- C2H8Cl3MnN [P2_1/c]: r2SCAN+rVV10 Pugh's ductility index (B/G) 2.65, longitudinal sound velocity 3.72 km/s, sound velocity vT (shear mode) 1.87 km/s, average elastic wave velocity vm 2.09 km/s, Debye temperature TD 275 K, minimum lattice thermal conductivity κ_min 0.81 W/(m K)
- GeIKO6 [P312]: r2SCAN Pugh's ductility index (B/G) 1.91, longitudinal sound velocity 5.08 km/s, sound velocity vT (shear mode) 2.82 km/s, average elastic wave velocity vm 3.14 km/s, Debye temperature TD 382 K, minimum lattice thermal conductivity κ_min 0.99 W/(m K)
- TiNbO4 [Cm]: r2SCAN+U Pugh's ductility index (B/G) 2.26, longitudinal sound velocity 8.26 km/s, sound velocity vT (shear mode) 4.36 km/s, average elastic wave velocity vm 4.87 km/s, Debye temperature TD 648 K, minimum lattice thermal conductivity κ_min 1.9 W/(m K)
- GaWMoO6 [Pc]: r2SCAN+U Pugh's ductility index (B/G) 2.22, longitudinal sound velocity 7.16 km/s, sound velocity vT (shear mode) 3.80 km/s, average elastic wave velocity vm 4.24 km/s, Debye temperature TD 569 K, minimum lattice thermal conductivity κ_min 1.7 W/(m K)
- AlF6V [R-3]: r2SCAN+U Pugh's ductility index (B/G) 0.74, longitudinal sound velocity 5.49 km/s, sound velocity vT (shear mode) 3.81 km/s, average elastic wave velocity vm 4.14 km/s, Debye temperature TD 545 K, minimum lattice thermal conductivity κ_min 1.4 W/(m K)
- Fe3SiV2 [P6_3/mmc]: r2SCAN (remark: metallic, and in good metals electrons carry most of the heat) Pugh's ductility index (B/G) 1.40, longitudinal sound velocity 6.69 km/s, sound velocity vT (shear mode) 4.05 km/s, average elastic wave velocity vm 4.47 km/s, Debye temperature TD 580 K, minimum lattice thermal conductivity κ_min 1.6 W/(m K)
- Ba3Fe2Ge4O14 [C2]: r2SCAN+U Pugh's ductility index (B/G) 2.55, longitudinal sound velocity 5.17 km/s, sound velocity vT (shear mode) 2.62 km/s, average elastic wave velocity vm 2.94 km/s, Debye temperature TD 359 K, minimum lattice thermal conductivity κ_min 0.97 W/(m K)
- AsCoPd [P4/nmm]: r2SCAN (remark: metallic, and in good metals electrons carry most of the heat) Pugh's ductility index (B/G) 3.31, longitudinal sound velocity 5.03 km/s, sound velocity vT (shear mode) 2.34 km/s, average elastic wave velocity vm 2.63 km/s, Debye temperature TD 327 K, minimum lattice thermal conductivity κ_min 0.94 W/(m K)
- ZrMnGe [Pnma]: r2SCAN (remark: metallic, and in good metals electrons carry most of the heat) Pugh's ductility index (B/G) 1.41, longitudinal sound velocity 5.75 km/s, sound velocity vT (shear mode) 3.47 km/s, average elastic wave velocity vm 3.84 km/s, Debye temperature TD 444 K, minimum lattice thermal conductivity κ_min 1.1 W/(m K)
- AuInIrMg [P4mm]: r2SCAN (remark: metallic, and in good metals electrons carry most of the heat) Pugh's ductility index (B/G) 3.34, longitudinal sound velocity 3.69 km/s, sound velocity vT (shear mode) 1.71 km/s, average elastic wave velocity vm 1.92 km/s, Debye temperature TD 222 K, minimum lattice thermal conductivity κ_min 0.59 W/(m K)
- Ag2GeS2Se2Sr [C2]: r2SCAN Pugh's ductility index (B/G) 2.58, longitudinal sound velocity 3.47 km/s, sound velocity vT (shear mode) 1.76 km/s, average elastic wave velocity vm 1.97 km/s, Debye temperature TD 203 K, minimum lattice thermal conductivity κ_min 0.46 W/(m K)
- V4Co5 [I4/mmm]: r2SCAN (remark: metallic, and in good metals electrons carry most of the heat) Pugh's ductility index (B/G) 2.41, longitudinal sound velocity 6.10 km/s, sound velocity vT (shear mode) 3.15 km/s, average elastic wave velocity vm 3.53 km/s, Debye temperature TD 464 K, minimum lattice thermal conductivity κ_min 1.3 W/(m K)
- weberite-type Gd3NbO7 [Cmcm]: r2SCAN Pugh's ductility index (B/G) 1.71, longitudinal sound velocity 5.86 km/s, sound velocity vT (shear mode) 3.36 km/s, average elastic wave velocity vm 3.73 km/s, Debye temperature TD 467 K, minimum lattice thermal conductivity κ_min 1.2 W/(m K)
- MgOSc3 [Cm]: r2SCAN (remark: metallic, and in good metals electrons carry most of the heat) Pugh's ductility index (B/G) 1.65, longitudinal sound velocity 6.56 km/s, sound velocity vT (shear mode) 3.80 km/s, average elastic wave velocity vm 4.22 km/s, Debye temperature TD 474 K, minimum lattice thermal conductivity κ_min 1.1 W/(m K)
- CoHPO3·H2O [Pca21]: r2SCAN+U+rVV10 Pugh's ductility index (B/G) 1.98, longitudinal sound velocity 5.51 km/s, sound velocity vT (shear mode) 3.02 km/s, average elastic wave velocity vm 3.37 km/s, Debye temperature TD 469 K, minimum lattice thermal conductivity κ_min 1.4 W/(m K)
- CaZn2Sn2 [C2/m]: r2SCAN (remark: metallic, and in good metals electrons carry most of the heat) Pugh's ductility index (B/G) 1.83, longitudinal sound velocity 4.06 km/s, sound velocity vT (shear mode) 2.28 km/s, average elastic wave velocity vm 2.54 km/s, Debye temperature TD 264 K, minimum lattice thermal conductivity κ_min 0.59 W/(m K)